Simulation summary

C3 Ta2 Zr2 (space group #166) was studied in r²SCAN, where its K_0 equals 244 GPa.

Within a fit to the RPA's screening (on r²SCAN's bands), Al4 Cu1 In1 S8 (space group #160) is found to have a screening parameter μ of 1.29 Å⁻¹.

dihafnium selenide (space group #194) was studied in G₀W₀@r²SCAN, where its τ_e at 2 eV (G₀W₀) equals 5.3 fs, its λ_IMFP of electrons at an energy of 2 eV (G0W0) equals 2.2 nm, its λ_IMFP of electrons at an energy of 5 eV (G0W0) equals 0.5 nm, its G0W0 quasiparticle lifetime of holes 2 eV below the Fermi level equals 5.6 fs and its hole IMFP at 2 eV (G0W0) equals 1.4 nm.

Within r²SCAN, Ge2 O6 Ti1 (space group #15) is found to have an ε_elec from r2SCAN of 3.71.

O8 Sn1 W2 (space group #15) was studied in r²SCAN+rVV10, where its volume equals 12.5 Å³ per atom.

Within r²SCAN, inverse perovskite Sc₃InN (210) is found to have a work function Φ of 3.33 eV.

As measured, Cr2WO6 (P42/mnm) has a density of 6680 kg/m³, or 6.68 g/cm³. Within r²SCANh, inverse trirutile Cr2WO6 (space group P42/mnm) is found to have a calculated lowest direct bandgap of 2.66 eV, a crystallographic density D_x of 6.88 g cm⁻³ and an energy relative to the most stable decomposition products of -16 meV per atom.

B6 Ga1 O18 Sr6 Y1 (space group #148) was studied in HSE, where its calculated E_g equals 6.53 eV.

Within r²SCAN, Hf1 Nb1 O4 (space group #109) is found to have a modulus of rigidity (G) of 86 GPa and a modulus of elasticity in tension of 229 GPa.

Within r²SCAN, Al1 Sc2 (112̄0) (space group #194) is found to have a work function Φ of 3.72 eV.

Within r²SCAN, BaZn (space group Pm-3m) is found to have a modulus of rigidity (G) of 16 GPa and a modulus of elasticity in tension of 38 GPa.

Within HSE, Al1 Sb1 Te1 Zn1 (space group #31) (temperature: 300, grain: 20) is found to have a lattice contribution to the thermal conductivity at 300 K, maximum over all directions (Boltzmann transport, HSE06) of 14.54 W/(m·K), an orientation-averaged phonon thermal conductivity at 300 K excluding phonon-isotope scattering (BTE with the HSE06 hybrid functional) of 14.21 W/(m·K), a relative weight of the four-phonon channel in the scattering of phonons that carry heat, from HSE06-based Boltzmann transport at 300 K of 13.7 %, a cutoff MFP giving half of the total lattice thermal conductivity at 300 K by the BTE with the HSE06 hybrid functional of 216.6 nm, a lattice thermal conductivity κ_a at 300 K (Boltzmann transport, HSE06 hybrid functional) of 14.54 W/(m·K) and a lattice contribution to the thermal conductivity along b at 300 K (Boltzmann transport, HSE06 hybrid functional) of 13.32 W/(m·K).

Within r²SCAN, Ge2 Rh4 Y1 (space group #62) is found to have an ω_max(Γ) without LO-TO splitting of 280 1/cm, a lowest optic-mode frequency ω_opt,min of 53 1/cm and a ν(Y) for oscillation in unison with its own images of 150.5 1/cm.

Within Eliashberg theory (on r²SCAN's linear response, with PBEsol's spin-orbit correction), KAu3In4 (space group C2/m) (spin-orbit: if heavy) is found to have a r2SCAN superconducting coherence length in the clean limit, including any spin-orbit correction of 387 nm and a λ⟨ω²⟩ (r2SCAN, with any SOC correction) of 44 meV².

Cu1 Li2 Sn1 (space group #216) was studied in r²SCAN, where its calculated E_g equals 0.00 eV.

Experimentally, ZrSi2 (Cmcm) has a work function of 3.95 eV. C49 zirconium disilicide (111) was studied in r²SCAN, where its work function Φ equals 4.00 eV.

Ge2 O6 Zr1 (space group #162) was studied in r²SCAN+rVV10, where its crystallographic density D_x equals 5.91 g cm⁻³, its energy relative to the most stable decomposition products equals 40 meV per atom and its cohesive energy equals 5.98 eV atom⁻¹.

NbW5 (space group Cmmm) was studied in r²SCAN, from the optical spectrum, where its intraband plasma frequency equals 6.86 eV.

AgBF4 (space group Pnma) was studied in HSE, where its calculated E_g equals 5.35 eV.

Cu2 Ga2 S3 Te1 (space group #5) was studied in r²SCAN+rVV10 (remark: without LO-TO splitting), where its highest phonon wavenumber at q = 0 (without LO–TO splitting) equals 343 1/cm.

C2 Hf1 Nb2 (space group #71) was studied in Ziman's formula (on r²SCAN's electron-phonon coupling, with PBEsol's spin-orbit correction), where its phonon-limited TCR at 300 K (r2SCAN, including any SOC correction) equals 0.439 % per K.

Within HSE, O11 Sr4 V4 (space group #12) is found to have a calculated lowest direct bandgap of 2.53 eV and a calculated SOC-corrected band gap of 2.34 eV.

Within a model fitted to full electron-phonon transport (PBEsol, on bands fitted to HSE06's, with spin-orbit coupling), Ag1 Ga2 Li1 Te4 (space group #82) is found to have a maximum n-type power factor (direction-averaged, from a model fitted to full matrix elements) of 9.3 μW/(cm K²).

Within r²SCAN, Co2 Sc5 (312) (space group #15) (spin-unpolarized) is found to have a work function Φ of 3.33 eV.

Measurements on Cu2MgSiS4 (Pmn21) find a density of 3.392 g/cm³ (orthorhombic, from X-ray cell). Within r²SCAN, wurtzite-stannite Cu₂MgSiS₄ is found to have a crystallographic density D_x of 3.44 g cm⁻³, an energy relative to the most stable decomposition products of 1 meV per atom and a cohesive energy of 4.09 eV atom⁻¹.

As2 Pd4 Sr1 (space group #136) was studied in r²SCAN, where its magnetic moment equals 0.00 Bohr magnetons per atom.

N2 Nb3 (space group #71) (temperature: 300) was studied in HSE, where its relative weight of the four-phonon channel in the scattering of phonons that carry heat, from HSE06-based Boltzmann transport at 300 K equals 22.7 %, its cutoff MFP giving half of the total lattice thermal conductivity at 300 K by the BTE with the HSE06 hybrid functional equals 38.9 nm and its increase in lattice thermal conductivity on isotopic purification at 300 K (HSE06) equals 0.7 %.

ilmenite-type magnesium metagermanate (temperature: 300, grain: 20, mass of: Mg, mass: 65.4) was studied in Boltzmann equation in the hybrid HSE06, with Mg's mass set to 65.4, where its average lattice thermal conductivity at 300 K for a grain size of 20 nm (BTE, HSE06, atomic mass of one element changed) equals 4.71 W/(m·K).

Within Boltzmann equation in r²SCAN, Na1 O8 Ta3 (space group #14) is found to have an off-diagonal fraction κ_OD/κ_L at 300 K (BTE, r2SCAN) of 14.56 %, a highest-to-lowest directional ratio of lattice thermal conductivity κ_l at 300 K obtained by solving the BTE with r2SCAN force constants of 1.94, a minimum principal component of κ_ph(300 K) from the BTE at the r²SCAN level of 2.56 W/(m·K), an average phonon broadening relative to mode frequency at 300 K from the BTE with the r2SCAN functional of 1.93 % and a κ_l,avg at T = 300 K (r²SCAN) of 3.6 W/(m·K).

O10 Sn3 Ti2 (space group #35) was studied in r²SCAN+rVV10, where its volume equals 11.3 Å³ per atom.

Sb1 Te5 (space group #10) was studied in rev-vdW-DF2, where its magnetic moment equals 0.00 Bohr magnetons per atom.

Within r²SCAN, Y2AgAl3 (space group R-3m) is found to have a modulus of rigidity (G) of 54 GPa and a modulus of elasticity in tension of 134 GPa.